Simulation summary

r²SCAN+rVV10 run on Ba2VN3 (space group Cmce) finished: formation energy = -1.36 eV per atom
DFT-r2SCAN run on NaLiZnSe2 (space group I-4m2, tetragonal) finished: formation energy = -1.11 eV per atom
DFT-PBEsol run on TaIrZn (space group Cmcm) finished: formation energy = -0.42 eV per atom
DFT-r2SCAN run on beta-brass (CuZn) (space group Pm-3m) finished: formation energy = -0.11 eV per atom [experiment: formation enthalpy -24.1 kJ/mol (ordered)]